First-principles data

Mn3Ni7 (C2/m, monoclinic)
functional: DFT-r2SCAN
cell volume per atom: 11.4 Å³/atom

Ga3OSr6 (Cmc21, orthorhombic)
functional: DFT-r2SCAN
shear modulus: 9 GPa
modulus of elasticity: 25 GPa

HfZrO4 (P-1)
functional: DFT-r2SCAN
heat of formation: -3.77 eV/atom

Nb2IrB2 (Pnnm)
functional: DFT-r2SCAN
cell volume per atom: 12.0 Å³/atom